Q: What does r2SCAN give for SrMg2Pt intermetallic (space group Cmcm, no. 63)?
A: The Pt rms displacement from equilibrium along a, ⟨u_a²⟩^(1/2), at 298 K is 0.093 Å, the root-mean-square displacement of platinum atoms along b at 298 K is 0.112 Å and the rms vibrational amplitude of platinum in the c direction at 298 K is 0.099 Å.

Task: estimate the r2SCAN+U result for Sm2CoS2O14Te2 (space group P-1, no. 2).
Answer: Te rms displacement from equilibrium along a, ⟨u_a²⟩^(1/2), at 298 K 0.081 Å, root-mean-square displacement of tellurium atoms along b at 298 K 0.093 Å, rms vibrational amplitude of tellurium in the c direction at 298 K 0.086 Å, S rms displacement from equilibrium along a, ⟨u_a²⟩^(1/2), at 298 K 0.099 Å, root-mean-square displacement of sulfur atoms along b at 298 K 0.087 Å and rms vibrational amplitude of sulfur in the c direction at 298 K 0.083 Å

Q: What does r2SCAN give for LiMgVO4 (space group Cmcm)?
A: The V rms displacement from equilibrium along a, ⟨u_a²⟩^(1/2), at 298 K is 0.063 Å, the root-mean-square displacement of vanadium atoms along b at 298 K is 0.063 Å, the rms vibrational amplitude of vanadium in the c direction at 298 K is 0.069 Å, the O rms displacement from equilibrium along a, ⟨u_a²⟩^(1/2), at 298 K is 0.087 Å, the root-mean-square displacement of oxygen atoms along b at 298 K is 0.082 Å and the rms vibrational amplitude of oxygen in the c direction at 298 K is 0.083 Å.

Q: What does r2SCAN give for Ag6AlF12 (silver aluminum fluoride) (space group R-3, no. 148)?
A: The rms vibrational amplitude of silver in the c direction at 298 K is 0.134 Å, the root-mean-square displacement of silver perpendicular to the c axis at 298 K is 0.123 Å, the rms vibrational amplitude of aluminum in the c direction at 298 K is 0.116 Å, the root-mean-square displacement of aluminum perpendicular to the c axis at 298 K is 0.103 Å, the rms vibrational amplitude of fluorine in the c direction at 298 K is 0.164 Å and the root-mean-square displacement of fluorine perpendicular to the c axis at 298 K is 0.168 Å.

Task: estimate the r2SCAN+U result for Mg2ZnMnO4 (magnesium zinc manganese oxide) (space group I-42m, no. 121).
Answer: rms vibrational amplitude of oxygen in the c direction at 298 K 0.082 Å and root-mean-square displacement of oxygen perpendicular to the c axis at 298 K 0.082 Å

Task: estimate the r2SCAN+rVV10 result for Cs2SiSe4 (space group C2/m, no. 12).
Answer: Se rms displacement from equilibrium along a, ⟨u_a²⟩^(1/2), at 298 K 0.141 Å, root-mean-square displacement of selenium atoms along b at 298 K 0.162 Å and rms vibrational amplitude of selenium in the c direction at 298 K 0.145 Å

Task: estimate the r2SCAN+rVV10 result for orthorhombic Bi2Se3.
Answer: Bi rms displacement from equilibrium along a, ⟨u_a²⟩^(1/2), at 298 K 0.133 Å, root-mean-square displacement of bismuth atoms along b at 298 K 0.119 Å, rms vibrational amplitude of bismuth in the c direction at 298 K 0.128 Å, Se rms displacement from equilibrium along a, ⟨u_a²⟩^(1/2), at 298 K 0.118 Å, root-mean-square displacement of selenium atoms along b at 298 K 0.115 Å and rms vibrational amplitude of selenium in the c direction at 298 K 0.114 Å

Q: What does r2SCAN+rVV10 give for Ba6Te5S (space group C2/m, no. 12)?
A: The Ba rms displacement from equilibrium along a, ⟨u_a²⟩^(1/2), at 298 K is 0.115 Å, the root-mean-square displacement of barium atoms along b at 298 K is 0.115 Å, the rms vibrational amplitude of barium in the c direction at 298 K is 0.115 Å, the Te rms displacement from equilibrium along a, ⟨u_a²⟩^(1/2), at 298 K is 0.114 Å, the root-mean-square displacement of tellurium atoms along b at 298 K is 0.114 Å and the rms vibrational amplitude of tellurium in the c direction at 298 K is 0.114 Å.

Task: estimate the r2SCAN+U result for Ba2CoSbO6 (space group I4/mmm).
Answer: rms vibrational amplitude of barium in the c direction at 298 K 0.071 Å, root-mean-square displacement of barium perpendicular to the c axis at 298 K 0.072 Å, rms vibrational amplitude of cobalt in the c direction at 298 K 0.054 Å, root-mean-square displacement of cobalt perpendicular to the c axis at 298 K 0.082 Å, rms vibrational amplitude of antimony in the c direction at 298 K 0.052 Å and root-mean-square displacement of antimony perpendicular to the c axis at 298 K 0.053 Å

Task: estimate the r2SCAN result for Na4SiO4 (space group P-1, no. 2).
Answer: Na rms displacement from equilibrium along a, ⟨u_a²⟩^(1/2), at 298 K 0.108 Å, root-mean-square displacement of sodium atoms along b at 298 K 0.110 Å, rms vibrational amplitude of sodium in the c direction at 298 K 0.114 Å, Si rms displacement from equilibrium along a, ⟨u_a²⟩^(1/2), at 298 K 0.074 Å, root-mean-square displacement of silicon atoms along b at 298 K 0.075 Å and rms vibrational amplitude of silicon in the c direction at 298 K 0.078 Å

Q: What does r2SCAN+U give for BiCrTeO6 (space group P-31c)?
A: The rms vibrational amplitude of oxygen in the c direction at 298 K is 0.087 Å and the root-mean-square displacement of oxygen perpendicular to the c axis at 298 K is 0.079 Å.

Task: estimate the r2SCAN result for PtBiSbO6 (space group P-31c, no. 163).
Answer: rms vibrational amplitude of oxygen in the c direction at 298 K 0.091 Å and root-mean-square displacement of oxygen perpendicular to the c axis at 298 K 0.082 Å

Task: estimate the r2SCAN+rVV10 result for BaGa2As2 (barium gallium arsenide) (space group P21/c, no. 14).
Answer: As rms displacement from equilibrium along a, ⟨u_a²⟩^(1/2), at 298 K 0.097 Å, root-mean-square displacement of arsenic atoms along b at 298 K 0.099 Å and rms vibrational amplitude of arsenic in the c direction at 298 K 0.097 Å

Q: What does r2SCAN give for Ba3ZnSb2O9 (space group P-3m1)?
A: The rms vibrational amplitude of oxygen in the c direction at 298 K is 0.088 Å and the root-mean-square displacement of oxygen perpendicular to the c axis at 298 K is 0.088 Å.

Q: What does r2SCAN give for Ca2HfTiO6 (space group P21/c)?
A: The Ca rms displacement from equilibrium along a, ⟨u_a²⟩^(1/2), at 298 K is 0.082 Å, the root-mean-square displacement of calcium atoms along b at 298 K is 0.081 Å, the rms vibrational amplitude of calcium in the c direction at 298 K is 0.085 Å, the Hf rms displacement from equilibrium along a, ⟨u_a²⟩^(1/2), at 298 K is 0.057 Å, the root-mean-square displacement of hafnium atoms along b at 298 K is 0.056 Å and the rms vibrational amplitude of hafnium in the c direction at 298 K is 0.057 Å.

Q: What does r2SCAN give for LaKP4O12 (space group P21, no. 4)?
A: The K rms displacement from equilibrium along a, ⟨u_a²⟩^(1/2), at 298 K is 0.124 Å, the root-mean-square displacement of potassium atoms along b at 298 K is 0.197 Å, the rms vibrational amplitude of potassium in the c direction at 298 K is 0.125 Å, the La rms displacement from equilibrium along a, ⟨u_a²⟩^(1/2), at 298 K is 0.078 Å, the root-mean-square displacement of lanthanum atoms along b at 298 K is 0.080 Å and the rms vibrational amplitude of lanthanum in the c direction at 298 K is 0.078 Å.